Formula & Space group & Functional & Result \\
\hline
C4Ti3V & Cmmm, no. 65 & LAK & density of states within about 0.2 eV of the Fermi level 0.288 states/eV per atom \\
cubic CsO3Ta & - & HSE06 & theoretical band gap 3.1 eV \\